Simulation summary

crystal & symmetry & case & theory & remark & result \\
\hline
monoclinic Ni$_4$Ge$_3$Si & No. 11 & (001) facet, ISPIN = 1 & r²SCAN & - & WF 4.5 eV \\
orthorhombic HfCu$_2$AgLiTe$_2$S$_2$ & No. 35 & - & r²SCAN & - & cell volume per atom 24 Å3/atom \\
orthorhombic TaTi$_2$N$_3$ & No. 71 & - & r²SCAN & - & incompressibility 311 GPa \\
orthorhombic Ga$_2$SiO$_5$ & No. 58 & - & r2SCAN, averaged at 300 K, over all directions & - & mean hole effective mass m$_h$* 5.75 m_0 \\
tetragonal Os$_4$TaZrSc$_2$ & No. 123 & (113) facet & r²SCAN & - & WF 4.0 eV \\
monoclinic Sn$_4$ZrGa$_2$O$_{13}$ & No. 10 & (10$\bar{1}$) facet & r²SCAN & - & specific surface energy 1.3 J/m^2 \\
tetragonal CoTi$_5$Sb$_2$ & No. 140 & - & r²SCAN & - & computed energy band gap 0.0 eV \\
CsThCuPo3 & Pnma & - & HSE & - & computed smallest direct gap 1.35 eV; computed band-gap energy (incl. SOC) 0.90 eV \\
tetragonal Al$_2$Sc$_2$La$_2$SrSiO$_{12}$ & No. 142 & - & r2SCAN+U ΔSCF, scaled to measurement & - & estimated energy of the first Ce³⁺ 4f–5d absorption band 2.60 eV \\
triclinic V$_6$CN & No. 1 & - & r²SCAN & - & modulus of rigidity (G) 98 GPa; Young's modulus (Y) 257 GPa \\
monoclinic RhCo$_{16}$Sr$_7$O$_{32}$ & No. 6 & - & r2SCAN+U & - & incompressibility 165 GPa \\
CsZr5O2N4 & P-3m1 & - & r²SCAN & - & ρ 6.93 g/cm³; energy above the lowest-energy combination of other phases 115 meV/atom; atomization energy per atom 6.62 eV atom⁻¹; DOS(E$_F$) 0.33 per eV per atom \\
orthorhombic Sn$_2$GeO$_6$ & No. 60 & - & HSE & - & computed smallest direct gap 3.49 eV; computed band-gap energy (incl. SOC) 3.48 eV; ρ 6.91 g/cm³; energy above the lowest-energy combination of other phases 36 meV/atom \\
monoclinic NbTeCl & No. 12 & - & r2SCAN+D4 & - & formation energy from the elements -1.1 eV atom⁻¹ \\
trigonal Ir$_3$RuTe$_8$ & No. 164 & (0001) facet & r²SCAN & - & WF 5.0 eV \\
trigonal Al$_2$GeSiTe$_2$ & No. 164 & - & r2SCAN+D4 & - & modulus of rigidity (G) 19 GPa; Young's modulus (Y) 47 GPa \\
rhombohedral NiW$_2$P$_4$ & No. 166 & (0001) facet & the study of a molecule's splitting in DFT (r2SCAN, on a path from the gas that only a learned potential relaxed) & on (0001) & dissociative adsorption barrier of gas-phase H$_2$S (r2SCAN) 0.00 eV \\
monoclinic Ti$_6$Na$_2$O$_{11}$ & No. 12 & - & r²SCAN & - & formation energy from the elements -3.0 eV atom⁻¹ \\
brianite (Na$_2$CaMgP$_2$O$_8$) & - & - & HSE & - & computed smallest direct gap 7.18 eV \\
orthorhombic PtIr$_2$MgGe$_2$ & No. 62 & - & r²SCAN & - & net spin moment 0.0 μB/atom \\
rhombohedral SnGa$_2$Co$_2$Ge & No. 160 & (01$\bar{1}$5) facet, ISPIN = 1 & GGA-PBEsol & - & specific surface energy 1.1 J/m^2 \\
LiBiO2(OH)2 & C2/c & - & r2SCAN+rVV10 & - & incompressibility 52 GPa \\
hexagonal GaCoMg$_2$ & No. 194 & - & r2SCAN+rVV10 & - & cell volume per atom 17 Å3/atom \\
monoclinic CdLi$_4$Ge$_2$Te$_3$S$_4$ & No. 5 & - & HSE & - & computed energy band gap 2.8 eV \\